formula  symmetry  case  method  remark  result
Al₉BaNi₂  P6/mmm  r2SCAN structure  r²SCAN + Boltzmann transport with a constant relaxation time  this method missed its lab check on Hall coefficients for a constant mean free path; a component's sign depends on the scattering that is assumed  295 K ordinary Hall coeff. (low field, B along a, − for electrons, + for holes) 5.34 ×10⁻¹⁰ m³/C; low-field ordinary Hall coefficient RH at 295 K for B ∥ c 3.80 ×10⁻¹⁰ m³/C; orientationally averaged weak-field ordinary Hall coefficient at 295 K 4.82 ×10⁻¹⁰ m³/C
Pt2CuAl  P4/mmm  r2SCAN structure  LAK + Boltzmann transport with a constant mean free path  the same calculation in r2SCAN missed its lab check  295 K ordinary Hall coeff. (low field, B along a, − for electrons, + for holes) 3.41 ×10⁻¹⁰ m³/C; low-field ordinary Hall coefficient RH at 295 K for B ∥ c 9.26 ×10⁻¹⁰ m³/C; orientationally averaged weak-field ordinary Hall coefficient at 295 K 5.36 ×10⁻¹⁰ m³/C
Heusler Rh2CuSn  Fm-3m  r2SCAN structure  r²SCAN + spin-orbit coupling + Boltzmann transport with a constant mean free path  the same calculation in r2SCAN missed its lab check  initial slope dρ_H/dB of the ordinary Hall resistivity at 295 K (negative if electron-like) 4.29 ×10⁻¹⁰ m³/C
B₃CNb₃  Cmcm  r2SCAN structure, axes c < a < b  HSE06 + Boltzmann transport with a constant relaxation time  the same calculation in r2SCAN missed its lab check on Hall coefficients for a constant mean free path; so anisotropic that a polycrystal's value can lie far from the mean  295 K ordinary Hall coeff. (low field, B along a, − for electrons, + for holes) -7.39 ×10⁻¹⁰ m³/C; ordinary low-field Hall coefficient RH for B ∥ b at 295 K (negative for electrons) -2.56 ×10⁻¹⁰ m³/C; low-field ordinary Hall coefficient RH at 295 K for B ∥ c -5.12 ×10⁻¹⁰ m³/C; orientationally averaged weak-field ordinary Hall coefficient at 295 K -5.02 ×10⁻¹⁰ m³/C
Mo3B2  P4/mbm  r2SCAN structure  r²SCAN + spin-orbit coupling + Boltzmann transport with a constant mean free path  the same calculation in r2SCAN missed its lab check  295 K ordinary Hall coeff. (low field, B along a, − for electrons, + for holes) -1.15 ×10⁻¹⁰ m³/C; low-field ordinary Hall coefficient RH at 295 K for B ∥ c -1.05 ×10⁻¹⁰ m³/C; orientationally averaged weak-field ordinary Hall coefficient at 295 K -1.11 ×10⁻¹⁰ m³/C
L12 LaTl₃  -  r2SCAN structure  LAK + Boltzmann transport with a constant relaxation time  the same calculation in r2SCAN missed its lab check on Hall coefficients for a constant mean free path; the mean Hall coefficient's sign depends on the scattering that is assumed  initial slope dρ_H/dB of the ordinary Hall resistivity at 295 K (negative if electron-like) -3.17 ×10⁻¹⁰ m³/C
PdSb₃Zr₂  P4̄m2  r2SCAN structure  HSE06 + Boltzmann transport with a constant mean free path  the same calculation in r2SCAN missed its lab check; a component's sign depends on the scattering that is assumed; so anisotropic that a polycrystal's value can lie far from the mean  295 K ordinary Hall coeff. (low field, B along a, − for electrons, + for holes) 7.14 ×10⁻¹⁰ m³/C; low-field ordinary Hall coefficient RH at 295 K for B ∥ c 0.509 ×10⁻¹⁰ m³/C; orientationally averaged weak-field ordinary Hall coefficient at 295 K 4.93 ×10⁻¹⁰ m³/C
LaNi2AsN  Cmcm  r2SCAN structure, axes a < c < b  LAK + Boltzmann transport with a constant relaxation time  the same calculation in r2SCAN missed its lab check on Hall coefficients for a constant mean free path; a component's sign depends on the scattering that is assumed  295 K ordinary Hall coeff. (low field, B along a, − for electrons, + for holes) 0.606 ×10⁻¹⁰ m³/C; ordinary low-field Hall coefficient RH for B ∥ b at 295 K (negative for electrons) 1.02 ×10⁻¹⁰ m³/C; low-field ordinary Hall coefficient RH at 295 K for B ∥ c -2.00 ×10⁻¹⁰ m³/C; orientationally averaged weak-field ordinary Hall coefficient at 295 K -0.122 ×10⁻¹⁰ m³/C
L12 Ir₃Sc  Pm3̄m  -  RPBE + Boltzmann transport with electron-phonon scattering  the same calculation in r2SCAN missed its lab check on Hall coefficients for a constant mean free path  initial slope dρ_H/dB of the ordinary Hall resistivity at 295 K (negative if electron-like) 1.47 ×10⁻¹⁰ m³/C; phonon-limited Hall mobility μH at 295 K 6.4 cm2/V·s
B₆Nb₅  Cmmm  r2SCAN structure, axes a < c < b  HSE06 + Boltzmann transport with a constant mean free path  the same calculation in r2SCAN missed its lab check  295 K ordinary Hall coeff. (low field, B along a, − for electrons, + for holes) -5.29 ×10⁻¹⁰ m³/C; ordinary low-field Hall coefficient RH for B ∥ b at 295 K (negative for electrons) -2.69 ×10⁻¹⁰ m³/C; low-field ordinary Hall coefficient RH at 295 K for B ∥ c -0.717 ×10⁻¹⁰ m³/C; orientationally averaged weak-field ordinary Hall coefficient at 295 K -2.90 ×10⁻¹⁰ m³/C
C11b Si₂W  -  r2SCAN structure  LAK + Boltzmann transport with a constant relaxation time  the same calculation in r2SCAN missed its lab check on Hall coefficients for a constant mean free path  295 K ordinary Hall coeff. (low field, B along a, − for electrons, + for holes) -10.2 ×10⁻¹⁰ m³/C; low-field ordinary Hall coefficient RH at 295 K for B ∥ c 38.0 ×10⁻¹⁰ m³/C; orientationally averaged weak-field ordinary Hall coefficient at 295 K 5.89 ×10⁻¹⁰ m³/C
CSn₃Zr₅  P6₃/mcm  r2SCAN structure  LAK + Boltzmann transport with a constant mean free path  the same calculation in r2SCAN missed its lab check; so anisotropic that a polycrystal's value can lie far from the mean  295 K ordinary Hall coeff. (low field, B along a, − for electrons, + for holes) -1.81 ×10⁻¹⁰ m³/C; low-field ordinary Hall coefficient RH at 295 K for B ∥ c -8.33 ×10⁻¹⁰ m³/C; orientationally averaged weak-field ordinary Hall coefficient at 295 K -3.99 ×10⁻¹⁰ m³/C
Ta₆Zn₇  R3̄m  r2SCAN structure  HSE06 + Boltzmann transport with a constant relaxation time  the same calculation in r2SCAN missed its lab check on Hall coefficients for a constant mean free path  295 K ordinary Hall coeff. (low field, B along a, − for electrons, + for holes) 8.48 ×10⁻¹⁰ m³/C; low-field ordinary Hall coefficient RH at 295 K for B ∥ c -16.1 ×10⁻¹⁰ m³/C; orientationally averaged weak-field ordinary Hall coefficient at 295 K 0.274 ×10⁻¹⁰ m³/C
GeRh₂  Pnma  r2SCAN structure, axes b < a < c  r²SCAN + Boltzmann transport with a constant relaxation time  this method missed its lab check on Hall coefficients for a constant mean free path  295 K ordinary Hall coeff. (low field, B along a, − for electrons, + for holes) 2.38 ×10⁻¹⁰ m³/C; ordinary low-field Hall coefficient RH for B ∥ b at 295 K (negative for electrons) -1.10 ×10⁻¹⁰ m³/C; low-field ordinary Hall coefficient RH at 295 K for B ∥ c -4.38 ×10⁻¹⁰ m³/C; orientationally averaged weak-field ordinary Hall coefficient at 295 K -1.03 ×10⁻¹⁰ m³/C
Rb2SbBr6  Fm-3m  r2SCAN structure  HSE06 + Boltzmann transport with a constant mean free path  the same calculation in r2SCAN missed its lab check; without dispersion, so weakly bound layers or chains may lie too far apart  initial slope dρ_H/dB of the ordinary Hall resistivity at 295 K (negative if electron-like) -5.70 ×10⁻¹⁰ m³/C
InLa₂Ni₂  P4/mbm  r2SCAN structure  PBEsol + Boltzmann transport with a constant relaxation time  the same calculation in r2SCAN missed its lab check on Hall coefficients for a constant mean free path; the mean Hall coefficient's sign depends on the scattering that is assumed  295 K ordinary Hall coeff. (low field, B along a, − for electrons, + for holes) -0.640 ×10⁻¹⁰ m³/C; low-field ordinary Hall coefficient RH at 295 K for B ∥ c -0.868 ×10⁻¹⁰ m³/C; orientationally averaged weak-field ordinary Hall coefficient at 295 K -0.716 ×10⁻¹⁰ m³/C
B₄Mg₂Ru₅  Pbam  r2SCAN structure, axes c < a < b  PBEsol + Boltzmann transport with a constant relaxation time  the same calculation in r2SCAN missed its lab check on Hall coefficients for a constant mean free path; a component's sign depends on the scattering that is assumed; so anisotropic that a polycrystal's value can lie far from the mean  295 K ordinary Hall coeff. (low field, B along a, − for electrons, + for holes) 4.09 ×10⁻¹⁰ m³/C; ordinary low-field Hall coefficient RH for B ∥ b at 295 K (negative for electrons) 4.81 ×10⁻¹⁰ m³/C; low-field ordinary Hall coefficient RH at 295 K for B ∥ c 0.872 ×10⁻¹⁰ m³/C; orientationally averaged weak-field ordinary Hall coefficient at 295 K 3.26 ×10⁻¹⁰ m³/C
In₄K  I4/mmm  r2SCAN structure  HSE06 + Boltzmann transport with a constant mean free path  the same calculation in r2SCAN missed its lab check; the mean Hall coefficient's sign depends on the scattering that is assumed; so anisotropic that a polycrystal's value can lie far from the mean  295 K ordinary Hall coeff. (low field, B along a, − for electrons, + for holes) 0.604 ×10⁻¹⁰ m³/C; low-field ordinary Hall coefficient RH at 295 K for B ∥ c 3.73 ×10⁻¹⁰ m³/C; orientationally averaged weak-field ordinary Hall coefficient at 295 K 1.64 ×10⁻¹⁰ m³/C
Pt3Tl2  P63/mmc  r2SCAN structure  r²SCAN + Boltzmann transport with a constant relaxation time  this method missed its lab check on Hall coefficients for a constant mean free path; the mean Hall coefficient's sign depends on the scattering that is assumed  295 K ordinary Hall coeff. (low field, B along a, − for electrons, + for holes) -14.2 ×10⁻¹⁰ m³/C; low-field ordinary Hall coefficient RH at 295 K for B ∥ c 66.4 ×10⁻¹⁰ m³/C; orientationally averaged weak-field ordinary Hall coefficient at 295 K 12.6 ×10⁻¹⁰ m³/C
H₂PdZr₂  I4/mmm  r2SCAN structure  HSE06 + Boltzmann transport with a constant mean free path  the same calculation in r2SCAN missed its lab check  295 K ordinary Hall coeff. (low field, B along a, − for electrons, + for holes) -1.19 ×10⁻¹⁰ m³/C; low-field ordinary Hall coefficient RH at 295 K for B ∥ c 0.285 ×10⁻¹⁰ m³/C; orientationally averaged weak-field ordinary Hall coefficient at 295 K -0.696 ×10⁻¹⁰ m³/C
B₄Rh₅  P6₃/mmc  r2SCAN structure  PBEsol + Boltzmann transport with a constant relaxation time  the same calculation in r2SCAN missed its lab check on Hall coefficients for a constant mean free path; a component's sign depends on the scattering that is assumed  295 K ordinary Hall coeff. (low field, B along a, − for electrons, + for holes) 4.75 ×10⁻¹⁰ m³/C; low-field ordinary Hall coefficient RH at 295 K for B ∥ c -0.810 ×10⁻¹⁰ m³/C; orientationally averaged weak-field ordinary Hall coefficient at 295 K 2.90 ×10⁻¹⁰ m³/C
CaGe₂Pt  Immm  r2SCAN structure, axes a < b < c  HSE06 + Boltzmann transport with a constant relaxation time  the same calculation in r2SCAN missed its lab check on Hall coefficients for a constant mean free path; a component's sign depends on the scattering that is assumed; so anisotropic that a polycrystal's value can lie far from the mean  295 K ordinary Hall coeff. (low field, B along a, − for electrons, + for holes) -1.34 ×10⁻¹⁰ m³/C; ordinary low-field Hall coefficient RH for B ∥ b at 295 K (negative for electrons) 1.89 ×10⁻¹⁰ m³/C; low-field ordinary Hall coefficient RH at 295 K for B ∥ c 1.45 ×10⁻¹⁰ m³/C; orientationally averaged weak-field ordinary Hall coefficient at 295 K 0.663 ×10⁻¹⁰ m³/C
Pd₅SeTl  P4/mmm  r2SCAN structure  r²SCAN + Boltzmann transport with a constant relaxation time  this method missed its lab check on Hall coefficients for a constant mean free path  295 K ordinary Hall coeff. (low field, B along a, − for electrons, + for holes) -0.365 ×10⁻¹⁰ m³/C; low-field ordinary Hall coefficient RH at 295 K for B ∥ c -4.03 ×10⁻¹⁰ m³/C; orientationally averaged weak-field ordinary Hall coefficient at 295 K -1.59 ×10⁻¹⁰ m³/C
D1a MoNi₄  -  r2SCAN structure  r²SCAN + Boltzmann transport with a constant mean free path  this method missed its lab check  295 K ordinary Hall coeff. (low field, B along a, − for electrons, + for holes) 0.532 ×10⁻¹⁰ m³/C; low-field ordinary Hall coefficient RH at 295 K for B ∥ c 1.79 ×10⁻¹⁰ m³/C; orientationally averaged weak-field ordinary Hall coefficient at 295 K 0.951 ×10⁻¹⁰ m³/C